DFT results

| crystal | case | functional | height of S relative to the top atomic plane of the clean surface [Å] | distance between S and the closest Rh atom [Å] | Bader net atomic charge Q(S) [e] |
|---|---|---|---|---|---|
| S absorbed interstitially just under the (100) surface of Rh | 1.7 S/nm², most stable site at a depth of 2.15–4.3 Å | rev-vdW-DF2 | -2.76 | 2.12 | -0.17 |